Computed values

chalcopyrite ZnGeAs2
functional: DFT-r2SCAN
formation enthalpy: -0.23 eV per atom
measured: formation enthalpy -73.2 kJ/mol